Q: What does mBEEF give for OsRuSe₄ in P2₁/c (remark: doubtful: it includes the strain energy of another functional's geometry)?
A: The energy of mixing from RuSe2 and OsSe2 in the Pa-3 structure is -1.397 meV/atom.